Computed values

RPBE on rescaled rev-vdW-DF2 geometries predicts that inward transport of P at the Si-terminated C49-TiSi2(021) surface (axes a < c < b, 1.2 P atoms/nm², from its most stable site on the surface to that up to 2.37 Å deep) (remark: not checked against measurements; the real surface would probably be partly covered by its own adatoms; the saddle leads to a state with a displaced host atom) has an overall activation energy (no ZPE) of 3.73 eV.
HSE06 predicts that a substitutional platinum dopant neighboring fluorine at an interstitial site in diamond cubic Si (lowest formation energy configuration for each q) has a relaxation volume for q = -1, E_F at the VBM of 5.9 Å^3, a relaxation volume for q = -1, E_F at the CBM of 8.7 Å^3, a min. slope of formation energy vs. (001) biaxial tensile strain across orientational variants of the defect, q = -1, E_F = VBM of -114 meV/%, a max. slope of formation energy vs. (001) biaxial tensile strain across orientational variants of the defect, q = -1, E_F = VBM of 93 meV/%, a dE_f/dε for uniaxial stress ∥ [110] (ε > 0 in tension, q = -1, E_F = E_VBM, min. over orientations) of -112 meV/% and an upper limit over orientations of the formation energy vs. tensile strain slope, uniaxial stress along [110], charge -1, Fermi energy at the valence band edge of 109 meV/%.
harmonic transition-state theory on rev-vdW-DF2 gives the reaction SiHSi* → SiH* + Si* on Rh(100) (remark: this method missed its lab check on barriers; an adsorbate has partly split) a log10 k_fwd (s⁻¹) at 200 °C of 2.1, a log10 k_fwd (s⁻¹) at 300 °C of 4.0 and a log10 k_fwd (s⁻¹) at 400 °C of 5.3.
RPBE//rev-vdW-DF2 gives SiH4 on dmap-precovered Ni/Si-terminated NiSi(111) (1.9 dmap/nm²) (1.54 nm² cell, dmap: 1-dimethylamino-2-propoxide) (remark: the same calculation in rev-vdW-DF2 missed its lab check on clean surfaces; an adsorbed state may be short-lived; the layer has a lower arrangement that the search missed) a ΔE_ads (negative for stable adsorption) of 0.09 eV.
RPBE on r2SCAN geometries gives vacancy-mediated vanadium diffusion in hexagonal Ta2AlC (No. 194) (on the Al sublattice, in a pair with one Al vacancy) a V magnetic moment at the saddle point of 0 Bohr magnetons.
RPBE gives W (Pm-3n) (A15 structure, in tension along [111], other stresses relaxed) a tensile stress (true) at 30% extension of 27.9 GPa, a tensile stress (true) at 32.5% extension of 28.3 GPa, a tensile stress (true) at 35% extension of 28.5 GPa, a tensile stress (true) at 37.5% extension of 28.4 GPa, a tensile stress (true) at 40% extension of 28.0 GPa and a tensile stress (true) at 42.5% extension of 27.5 GPa.
r2SCAN on HSE06 geometries predicts that strontium substituting for hafnium neighboring copper at an interstitial site in monoclinic HfO2 (No. 14) (charge +2, spin 1/2, about C1 symmetry, nucleus: Cu with 4 O at 1.81 to 1.83 Å and 2 Hf at 2.58 to 2.59 Å, part of the defect, 3.7 Å from the atom with the most spin) has a site spin magnetisation (Voronoi-cell integration) of 0.000 electrons.
ωB97M-V/SMD//B3LYP-D4 gives the second transition state for hydrolysis of the Ga–P bond in the GaP cluster model Ga(OH)2(H2O)-PH2 in water (1 further explicit water, in pure water, hydrolysis; at this point: Ga-P breaks) a Wiberg bond order between the central Ga and the leaving P of 0.17, a charge of the central Ga in Knizia's intrinsic atomic orbital scheme of 1.32 e and an IAO-derived partial atomic charge on the P being displaced of 0.10 e.
HSE06 predicts that Co on Ga's site in β-Ga2O3 (C2/m) (on the Ga site with 6 O neighbours at a mean 2.00 Å, net spin 0 μB at charge 0 and 1 μB at charge -1, in a metastable form at charge -1) (remark: the spin is unsure; a lower electronic state was found; such values missed their lab check) has a ΔE_rel at q = 0, initial geometry q = -1 of 1.37 eV, a Huang–Rhys factor S for relaxation in charge state 0 from the geometry of charge state -1 of 24, an effective vibrational energy ħΩ of the charge 0 state along the 0/-1 configuration coordinate of 53 meV, a ΔE_rel at q = -1, initial geometry q = 0 of 1.33 eV, a Huang–Rhys factor S for relaxation in charge state -1 from the geometry of charge state 0 of 26 and an effective vibrational energy ħΩ of the charge -1 state along the 0/-1 configuration coordinate of 46 meV.
r2SCAN+rVV10//rev-vdW-DF2 gives the surface step dmap* + HCOOH* → Hdmap* + HCOO* over the (111) facet of Cu (Hdmap: 1-dimethylamino-2-propanol, dmap: 1-dimethylamino-2-propoxide) (remark: the same calculation in rev-vdW-DF2 missed its lab check; no saddle, as the path falls straight to the products) an E_max(proposed path) − ΣE(separately adsorbed reactants) of 0.10 eV.
HSE06 gives Hf on Y's site next to N on O's site in cubic Y2O3 (Ia-3) (charge +1, spin 1/2, on the Y site with 6 O at a mean 2.28 Å, about C1 symmetry, nucleus: N with 1 Hf at 2.14 Å and 3 Y at 2.40 to 2.50 Å, part of the defect and with the most spin) a p-projected spin magnetization within the atom's PAW sphere of 0.519 electrons.
r2SCAN ΔSCF on r2SCAN+rVV10 geometries gives a surface Mo atom (bonded to 2 O and 10 Mo, and to Cl of the adsorbate; 1.1 Å below the adsorbate-free surface's top heavy atom) beside intact adsorbed HfCp2Cl2 on Mo(110)-(2×1)-O (θ = 1/2, 3-fold hollow sites) (coverage = 0.89/nm2) (remark: its lab check passed, but had no case like this) an E_B(Mo 3d5/2) (E_F = 0, calibrated to one experimental line) of 228.32 eV, a Mo 3d5/2 binding energy shift relative to the substrate peak of 0.42 eV, an initial-state contribution to the Mo 3d5/2 core-level shift relative to the substrate peak of 0.51 eV and a Mo 3d5/2 XPS shift due to final-state effects, measured from the substrate's own peak of -0.09 eV.
PBEsol gives the band of the O-H stretch of hydrogen-bonded OH bonded to three Al (4 modes per cell) at the reacting site before the step O-H* + HfCl4 → O-HfCl3* + HCl on hydroxylated α-Al2O3(1-102) (4.1 terminal OH/nm², 4.1 bridging OH/nm²) (slab model with a cell area of 1.2 nm²) an average length of the stretching bonds of 1.053 Å.
RPBE-D3(0) on r2SCAN+rVV10 geometries predicts that one Br atom on a free-standing h-BN monolayer with a single-hexagon pore (six atoms removed), each of the 6 pore-edge atoms saturated by one H (remark: r2SCAN+rVV10 missed the one such barrier measured; the atom probably desorbs more easily than it passes; partly strain, at r2SCAN+rVV10's lattice constant) has an energy barrier from its landing spot through the sheet to the opposite side of 1.11 eV.
r²SCAN gives an O atom (bonded to 2 In, 1 Ga and 1 Zn; 3.89 Å from the defect) at an O vacancy (charge +2; the missing O was bonded to 2 In, 1 Ga and 1 Zn; nearest metals Zn at 2.2 Å, Ga at 2.3 Å, In at 2.5 Å, In at 2.5 Å and Ga at 3.2 Å) in a-In–Ga–Zn–O with cation ratio In:Ga:Zn = 4:1:1 (remark: such values missed their lab check; a learned potential made the glass; includes a lasting rearrangement of the glass) a nuclear quadrupole coupling constant C_Q of ¹⁷O of -1.90 MHz and an asymmetry parameter η of the electric field gradient tensor of 0.13.
PBEsol predicts that boundary diffusion of the substitutional-Ti/Rh-site-vacancy pair along the Σ3 (112) symmetric tilt boundary with [1-10] tilt axis in CsCl-type RhAl (remark: not checked against measurements; a path might leave an antisite behind; not relaxed in its magnetic state) has a migration barrier along [11-1] of 3.74 eV, a lowest activation energy for migration along the boundary minus that in the bulk of -0.73 eV and a migration barrier in the easiest direction minus the bulk's, plus the segregation energy of -1.64 eV.